DFT results

Calculations on a selenium dopant on a tellurium site (next to 1 Bi and 5 Sn) in tin bismuth telluride (Sn₄BiTe₅) (I4/m) (substituted fraction x = 1/15) with hybrid DFT (HSE06) yield a substitution energy of -0.15 eV.
With DFT (r2SCAN), we obtain for a nickel dopant on a cobalt site in calcium ruthenium cobalt silicide (CaRuCoSi₂) (I-4m2) (substituted fraction x = 1/5) a substitution energy of -0.47 eV.
Calculations on a phosphorus dopant on an oxygen site in antiperovskite SnSr₃O (substituted fraction x = 1/7) with DFT (r2SCAN) yield a substitution energy of 4.96 eV.
Calculations on an aluminum dopant on a germanium site (next to 1 S) in ordered GeS₀.₅Te₀.₅ (Pmc2₁) (substituted fraction x = 1/16) with rVV10 yield a substitution energy of -0.14 eV.
Calculations on a tin dopant on an iron site in barium iron tantalum oxide (Ba₂FeTaO₆) (Fm-3m) (substituted fraction x = 1/4) with hybrid DFT (HSE06) (remark: not the ground state; doubtful: it includes the strain energy of another functional's geometry) yield a substitution energy of 0.75 eV.
Calculations on a nickel dopant on a copper site (site 3 of 3) in intermetallic Mg₃IrCu₂ (P-3m1) (substituted fraction x = 1/12) with DFT-LDA (remark: doubtful: it includes the strain energy of another functional's geometry) yield a substitution energy of -0.06 eV.
With PET-OMat-S (machine-learned potential), we obtain for Ca substituting for Co in C15 TiCo2 (Fd-3m) (1 in 16) a substitution energy of 3.89 eV.
With DFT-LDA, we obtain for S substituting for Sb in GaAl3N2Sb2 (Cmm2) (1 in 8) (remark: doubtful: it includes the strain energy of another functional's geometry) a substitution energy of -1.47 eV.